First-principles data

WFePtNi (P4mm)
functional: DFT (PBE)
net moment: 0.84 μB per atom

CrO3V (R32, #155), under biaxial strain of +2% in the (0001) plane
functional: revTPSS
net moment: 0.00 μB per atom

FePd2Pt3 (Pmmm, #47)
functional: DFT (PBE)
net moment: 0.66 μB per atom

CdCoO3 (P4/mmm, #123), initial structure: P4/mmm
functional: LDA+U
net moment: 0.48 μB per atom

ReSe8TaW2 (Pmm2, #25)
functional: DFT-LDA
net moment: 0.00 μB per atom

CoRuCuAl (I-4m2)
functional: DFT-LDA
net moment: 0.33 μB per atom

rhombohedral BiFeO3 (R3c), -3% uniaxial strain along [1-100]
functional: DFT-LDA
net moment: 0.00 μB per atom
lab value: BiFeO3 (perovskite): saturation moment per atom 0.01 μB (in a saturating field, 5 K, weak ferromagnetism of canted antiferromagnet, epitaxial film, SQUID magnetometry)

FeMn2O8Ta2 (C2/c, #15)
functional: PBE+U
net moment: 0.00 μB per atom

Co2Fe3Ni (P4/mmm, #123)
functional: DFT (PBEsol)
net moment: 2.06 μB per atom

CoFe (Cmm2, #35), under biaxial strain of +1.5% in the (010) plane
functional: WC
net moment: 2.15 μB per atom
lab value: unstrained CoFe (CsCl type (B2), Pm-3m): saturation moment per atom 2.35 μB (atomically ordered)

fcc cobalt
functional: rSCAN
net moment: 1.85 μB per atom
lab value: saturation moment per atom 1.7 μB (fcc, approximate value)

CaF8Mn2 (I422, #97)
functional: r2SCAN meta-GGA
net moment: 0.00 μB per atom